(001)-oriented β-AgCuPO₄ surface, Cu-terminated, with 2 O beneath, from the bulk band edges; r2SCAN; E_vac − E_VBM: 6.9 eV